Ta2NbW2Mo2 [Amm2] by HISS (remark: doubtful: it includes the strain energy of another functional's geometry) → formation energy referenced to the Fmmm phases of Ta3W2Mo2 and Nb3W2Mo2 0.529 meV atom⁻¹